With PET-OMat-S (machine-learned potential), we obtain for NbSi2C3 (I-4m2) (-2% uniaxial strain parallel to [001]) a volume of 12 Å³ per atom.